Computed values

compound; space group; method; result
C17H20ClN; P21, no. 4; r²SCAN+rVV10; "electron effective mass along the b axis 3.1 m_e; m_e* at 13° from the ab-plane normal 3.2 m_e; effective electron mass at 13° to the a direction 8.5 m_e"
In2Se2Te; C2/m, no. 12; r²SCAN+rVV10; "average QTAIM charge of In 1.07 e; average QTAIM charge of Te -0.64 e; average QTAIM charge of Se -0.75 e"